Computed values

Within r²SCAN on r²SCAN+rVV10 geometries, a free-standing (100) film of 6 cation layers cut from brookite (Pbca) TiO2 (indexed on a 9.2 × 5.4 × 5.1 Å cell, with 1 NH3 taken up on each face per 28 Å² cell) (remark: not checked against measurements; these methods wrongly put other TiO2 phases below rutile) is found to have a formation energy from bulk rutile (P42/mnm) and free NH<sub>3</sub> molecules at 0 K of 78.0 meV per cation and a total energy of the uncleaved crystal relative to that of bulk rutile (space group P42/mnm) of -28.7 meV per cation.